First-principles data

HfGeO4 [Cmmm] was studied in DFT-PBE, where its transverse wave speed cT in a polycrystalline solid equals 3.760 km s⁻¹ and its Debye temperature ΘD from the average sound velocity equals 554.9 K.